{"compound": "clean Cu(111) surface", "system": "surface Cu atom (bonded to 9 Cu, and to Mo of the adsorbate; 0.2 Å below the adsorbate-free surface's top heavy atom) beside intact adsorbed MoO2Cl2, at a coverage of 1.14/nm²", "method": "PBEsol ΔSCF on r2SCAN+rVV10 geometries", "remark": "its lab check passed, but had no case like this; partly dissociated, with a bond stretched by over 18%; at best metastable, as a reacted form is lower", "Cu 2p3/2 core-level binding energy (CLBE, Fermi-level reference, aligned to one measured peak) [eV]": 933.04, "Cu 2p3/2 BE shift from the substrate signal [eV]": 0.23}